Computed values

When tetragonal (P42/nmc) Hf<sub>0.5</sub>Zr<sub>0.5</sub>O<sub>2</sub> doped with W on 6.25% of the cation sites and charge-compensating vacancies on 3.12% of the cation sites (unstressed, disorder represented by a single Zr<sub>15</sub>Hf<sub>14</sub>W<sub>2</sub>O<sub>64</sub> quasirandom cell) is calculated with DFT-HSE06 (remark: not checked against measurements; the tetragonal cell is distorted, and is tetragonal only on average), the mean electronic dielectric constant is 4.56.